DFT results

## orthorhombic HfTa2Fe2CuInSb2 in Imm2
r2SCAN meta-GGA results
formation enthalpy: -0.12 eV/atom

## triclinic Sr15AcBiHf15O48 in P1
r2SCAN0 results
mass per unit volume: 7.86 g cm⁻³

## triclinic Ag6CuMn5F36 in P-1
r2SCAN+U results
formation enthalpy: -1.97 eV/atom

## monoclinic Ti3Ge7TcSiF32 in Cm
r2SCAN+rVV10 results
computed E_g^dir: 1.83 eV